Simulation summary

When Pt2HfO6 in P-31m is calculated with HSE06, the calculated band gap is 3.30 eV.
We ran r2SCAN+U on Ba4Sr2La2Co4O15 in Cc and found that its mean Bader basin volume (Ba) is 23.5 Å³, its mean Bader basin volume (Sr) is 16.2 Å³, its mean Bader basin volume (La) is 17.2 Å³, its mean Bader basin volume (Co) is 9.3 Å³ and its mean Bader basin volume (O) is 14.4 Å³.
When NiRhB in C2/m is calculated with r²SCAN, the states at the Fermi level is 0.58 per eV per atom.
We ran r²SCAN on SrCaPd2Al4 in Amm2 and found that its field gradient Vzz (Sr) is -5.82 ×10²¹ V/m², its field gradient's asymmetry (Sr) is 0.97, its quadrupole coupling size (Sr) is 42.9 MHz, its highest NQR line (Sr) is 6.58 MHz, its field gradient Vzz (Ca) is -2.95 ×10²¹ V/m² and its field gradient's asymmetry (Ca) is 0.84.
When ZrMn6Al6 in Imm2 is calculated with r²SCAN, the mean Bader basin volume (Zr) is 15.8 Å³, the mean Bader basin volume (Mn) is 16.3 Å³ and the mean Bader basin volume (Al) is 13.4 Å³.
We ran r2SCAN+rVV10 on K3LiCe3S8 in R-3m and found that its energy above hull is 83 meV/atom, its cohesive energy is 4.61 eV/atom and its density is 3.24 g/cm³.
We ran r2SCAN+rVV10 on Cs6Ho21S34Cl in C2/m and found that its electron density of states mass is 1.4 m_e, its effective density of conduction states at 300 K is 4.4e+19 per cm³, its distance to the next conduction band is 0.03 eV, its hole mass is 2.7 m_e, its hole density of states mass is 3.8 m_e and its effective density of valence states at 300 K is 1.8e+20 per cm³.
When Sc4Ni3Zn in P4/mmm is calculated with r²SCAN, the resistivity times mean free path along worst axis is 9.36 ×10⁻¹⁶ Ω m².
We ran r²SCAN on Ag5CuF6 in P-1 and found that its states at the Fermi level per eV per atom of its element (Ag 4d) is 0.054, its states at the Fermi level per eV per atom of its element (Cu 3d) is 0.29 and its states at the Fermi level per eV per atom of its element (F 2p) is 0.082.
We ran r²SCAN on Hf2IrPd in Cmcm and found that its reflectance (450 nm) is 41 %, its reflectance (550 nm) is 47 %, its reflectance (633 nm) is 52 % and its reflectance (650 nm) is 52 %.
When magnetoplumbite-type BaFe12O19 is calculated with r2SCAN+U, the nearest neighbours (Fe–O) is 1.86 Å and the nearest neighbours (Ba–O) is 2.88 Å.
We ran r²SCAN on RbV5S8 in Cm and found that its field gradient Vzz (Rb) is 5.08 ×10²¹ V/m², its field gradient's asymmetry (Rb) is 0.53, its quadrupole coupling size (Rb) is 16.4 MHz and its highest NQR line (Rb) is 8.57 MHz.
When KCu3P3O8F6 in C2/c is calculated with r²SCAN, the effective density of valence states at 300 K is 7.5e+20 per cm³, the distance to the next valence band of its spin is 0.00 eV and the distance to the valence top of the other spin is 0.53 eV.
When tetragonal BaO2 is calculated with GW (G0W0 from r2SCAN), the calculated least direct gap is 4.71 eV, the quasiparticle weight at valence top is 0.77, the quasiparticle weight at conduction bottom is 0.86, the calculated band gap with spin-orbit coupling is 4.71 eV and the calculated least direct gap with spin-orbit coupling is 4.71 eV.
When Ca2Cu5Zn12 in R-3m is calculated with r²SCAN, the unscreened plasma energy of free electrons is 4.74 eV, the least unscreened plasma energy over polarisations is 4.68 eV, the lowest plasmon is 12.16 eV, the plasmonic quality −ε1/ε2 at 633 nm is 1.6, the sunlight absorbed by an opaque piece is 23 % and the daylight through a 10 nm film is 32 %.
We ran r²SCAN on NaTl2PuF6 in C2/m and found that its effective density of valence states at 300 K is 5.2e+20 per cm³ and its distance to the next valence band of its spin is 0.20 eV.